DFT results

the gas-phase dissociative electron attachment e⁻ + c-C4H3F5 → C4H2F5 (SMILES FC1[CH]C(F)(F)C1(F)F) + H⁻ (parent molecule: 1,1,2,2,3-pentafluorocyclobutane) was studied in r²SCAN-D4//ωB97X-D3(BJ) (remark: not checked against measurements), where its thermodynamic energy threshold E$_{thr}$ at 0 K equals 3.47 eV.

Within PBE0-D3(BJ), the gas-phase reaction Al(SiH3)Cl2 → Al(SiH3)Cl + Cl (remark: not checked against measurements) is found to have a bond strength as the dissociation enthalpy at T = 298 K of 473.6 kJ mol⁻¹ and a ΔS(298 K, 1 bar) for the reaction of 148 J/(mol K).